First-principles data

Calculations on PaHfTc2 (Fm-3m, cubic) with PBEsol, fully quasi-harmonic yield an average linear CTE at 300 K from full quasi-harmonic PBEsol calculations of 6.6 ppm/°C.
With PBEsol, we obtain for Mo4PdP5 (P6_3/mmc, hexagonal) an average linear CTE at 300 K from full quasi-harmonic PBEsol calculations of 6.6 ppm/°C and a degree of compensation of positive thermal expansion by NTE modes at T = 300 K, calculated with PBEsol of 0.0 %.
Calculations on AlB2-type ScB2 with PBEsol, fully quasi-harmonic yield an average linear CTE at 300 K from full quasi-harmonic PBEsol calculations of 6.0 ppm/°C. Measurements on it find a linear thermal expansion coefficient of 7.1 10⁻⁶/K (293 to 873 K, average over directions).
Calculations on Ni3InN (Pm-3m, cubic) with PBEsol, fully quasi-harmonic yield an average linear CTE at 300 K from full quasi-harmonic PBEsol calculations of 12.5 ppm/°C.
Calculations on NiSi4P3 (Pmm2, orthorhombic) with PBEsol yield an average linear CTE at 300 K from full quasi-harmonic PBEsol calculations of 3.2 ppm/°C and a degree of compensation of positive thermal expansion by NTE modes at T = 300 K, calculated with PBEsol of 37 %.
Calculations on Th2Ge (I4/mcm, tetragonal) with PBEsol, fully quasi-harmonic yield an average linear CTE at 300 K from full quasi-harmonic PBEsol calculations of 7.8 ppm/°C.
With PBEsol, we obtain for YAl2Si2 (P-3m1, trigonal) an average linear CTE at 300 K from full quasi-harmonic PBEsol calculations of 10.5 ppm/°C and a degree of compensation of positive thermal expansion by NTE modes at T = 300 K, calculated with PBEsol of 0.0 %.
Calculations on Lu4NiGa12 (Im-3m, cubic) with PBEsol yield an average linear CTE at 300 K from full quasi-harmonic PBEsol calculations of 17.4 ppm/°C and a degree of compensation of positive thermal expansion by NTE modes at T = 300 K, calculated with PBEsol of 0.0 %.
Calculations on YbCuAl (P-62m, hexagonal) with PBEsol, fully quasi-harmonic yield an average linear CTE at 300 K from full quasi-harmonic PBEsol calculations of 16.7 ppm/°C.
With PBEsol, fully quasi-harmonic, we obtain for Hf6OsSb2 (P-62m) an average linear CTE at 300 K from full quasi-harmonic PBEsol calculations of 9.4 ppm/°C.
With PBEsol, fully quasi-harmonic, we obtain for LaPdGe2 (Cmcm, orthorhombic) an average linear CTE at 300 K from full quasi-harmonic PBEsol calculations of 12.0 ppm/°C.
With PBEsol, fully quasi-harmonic, we obtain for B2 MgTl (Pm-3m) an average linear CTE at 300 K from full quasi-harmonic PBEsol calculations of 37.2 ppm/°C.
Calculations on AcPt (Pnma, orthorhombic) with PBEsol, fully quasi-harmonic yield an average linear CTE at 300 K from full quasi-harmonic PBEsol calculations of 12.0 ppm/°C.
Calculations on marcasite-type RuP2 (Pnnm, orthorhombic) with PBEsol, fully quasi-harmonic yield an average linear CTE at 300 K from full quasi-harmonic PBEsol calculations of 5.0 ppm/°C.
Calculations on NaLa3S4 (Pm-3m, cubic) with PBEsol yield an average linear CTE at 300 K from full quasi-harmonic PBEsol calculations of 10.8 ppm/°C and a degree of compensation of positive thermal expansion by NTE modes at T = 300 K, calculated with PBEsol of 1 %.
With PBEsol, we obtain for YbAg4 (Pnma, orthorhombic) an average linear CTE at 300 K from full quasi-harmonic PBEsol calculations of 26.0 ppm/°C and a degree of compensation of positive thermal expansion by NTE modes at T = 300 K, calculated with PBEsol of 0.0 %.
Calculations on MgNiGa (Imma) with PBEsol yield an average linear CTE at 300 K from full quasi-harmonic PBEsol calculations of 16.6 ppm/°C, a degree of compensation of positive thermal expansion by NTE modes at T = 300 K, calculated with PBEsol of 0.0 % and a squared average CLTE at 300 K multiplied by the bulk modulus at 0 K (DFT-PBEsol) of 24.7 J/(m³ K²).
Calculations on YB2C2 (Pbam, orthorhombic) with PBEsol yield an average linear CTE at 300 K from full quasi-harmonic PBEsol calculations of 5.0 ppm/°C and a degree of compensation of positive thermal expansion by NTE modes at T = 300 K, calculated with PBEsol of 0.0 %.
With PBEsol, fully quasi-harmonic, we obtain for Li2La3I5 (P-3m1, trigonal) an average linear CTE at 300 K from full quasi-harmonic PBEsol calculations of 27.6 ppm/°C.
Calculations on Nb2Ni7Ga5 (P-3m1, trigonal) with PBEsol yield an average linear CTE at 300 K from full quasi-harmonic PBEsol calculations of 14.5 ppm/°C, a degree of compensation of positive thermal expansion by NTE modes at T = 300 K, calculated with PBEsol of 0.0 % and a squared average CLTE at 300 K multiplied by the bulk modulus at 0 K (DFT-PBEsol) of 31.4 J/(m³ K²).
Calculations on skutterudite RhP3 with PBEsol yield an average linear CTE at 300 K from full quasi-harmonic PBEsol calculations of 5.0 ppm/°C and a degree of compensation of positive thermal expansion by NTE modes at T = 300 K, calculated with PBEsol of 0.0 %.
With PBEsol, we obtain for TbRhSi3 (I4mm, tetragonal) an average linear CTE at 300 K from full quasi-harmonic PBEsol calculations of 9.5 ppm/°C.
With PBEsol, we obtain for Sc2Mo3GaSi3 (P-1, triclinic) an average linear CTE at 300 K from full quasi-harmonic PBEsol calculations of 7.4 ppm/°C and a degree of compensation of positive thermal expansion by NTE modes at T = 300 K, calculated with PBEsol of 0.0 %.
With PBEsol, we obtain for BaCu6P2 (P4/mmm, tetragonal) an average linear CTE at 300 K from full quasi-harmonic PBEsol calculations of 18.5 ppm/°C and a degree of compensation of positive thermal expansion by NTE modes at T = 300 K, calculated with PBEsol of 0.0 %.